[r2SCAN meta-GGA] Mg3Zn16AlO(OH)20F19(101) surface in P1, #1: surface energy per unit area = 0.70 J m-2
[DFT (PBEsol)] Ba4SrGe3(103) surface in I4/mcm, #140: surface energy per unit area = 0.57 J m-2
[r2SCAN meta-GGA] MoBe2(10-10) surface in P63/mmc, #194: surface energy per unit area = 3.25 J m-2
[r2SCAN meta-GGA] Ta3W2Au4(001) surface in I4/mmm, #139: surface energy per unit area = 1.18 J m-2
[r2SCAN meta-GGA] Ca3Mo2O9(001) surface in Pnma, #62: surface energy per unit area = 0.39 J m-2
[r2SCAN meta-GGA] Zr2Ti19Al39(100) surface in Pmmm, #47: surface energy per unit area = 1.91 J m-2
[r2SCAN+rVV10] YSF in P213, (221) surface: surface energy per unit area = 0.93 J m-2
[r2SCAN meta-GGA] Ba3Sr3In2Ir2O12(10-11) surface in R32, #155 (remark: may be polar): surface energy per unit area = 1.22 J m-2
[r2SCAN meta-GGA] Ta5Zn(130) surface in Cmmm, #65: surface energy per unit area = 2.65 J m-2
[r2SCAN meta-GGA] VAl14(101) surface in P42/mnm, #136: surface energy per unit area = 0.96 J m-2
[r2SCAN meta-GGA] La4Sc4PS10Cl in P1, (011) surface: surface energy per unit area = 0.70 J m-2
[r2SCAN meta-GGA] Cs4Na2Li2Cu2Ga2Se5S3(001) surface in C2, #5 (remark: may be polar): surface energy per unit area = 0.75 J m-2
[r2SCAN meta-GGA] Nb3ReOs(10-14) surface in R-3m, #166: surface energy per unit area = 3.15 J m-2
[r2SCAN meta-GGA] Ca6Y2O9 in P-31m, (2-1-12) surface: surface energy per unit area = 0.80 J m-2
[r2SCAN meta-GGA] Y2OsIr3 in R-3m, (21-31) surface: surface energy per unit area = 2.16 J m-2
[r2SCAN+rVV10] MgIn3As3Te(01-12) surface in R3m, #160: surface energy per unit area = 0.67 J m-2
[r2SCAN+rVV10] BaSb2Te4 in Cmcm, (130) surface: surface energy per unit area = 0.34 J m-2
[r2SCAN+rVV10] chalcopyrite AgGaS2(211) surface in I-42d, #122: surface energy per unit area = 0.71 J m-2
[r2SCAN meta-GGA] BiAuO2(010) surface in C2/c, #15: surface energy per unit area = 0.07 J m-2
[r2SCAN meta-GGA] Sc3WRu4(111) surface in P4/mmm, #123: surface energy per unit area = 2.53 J m-2
[r2SCAN+rVV10] Ag4Bi4O4S5(001) surface in I4/mmm, #139: surface energy per unit area = 0.29 J m-2
[r2SCAN meta-GGA] Ge11RuSi12O48(100) surface in C2, #5 (remark: perhaps lowered by a distortion): surface energy per unit area = 1.18 J m-2
[r2SCAN meta-GGA] Hf3GeO8(100) surface in P-43m, #215: surface energy per unit area = 1.65 J m-2
[r2SCAN meta-GGA] La3Mg4Cd4Hf2Ta3O24(110) surface in P1, #1: surface energy per unit area = 1.32 J m-2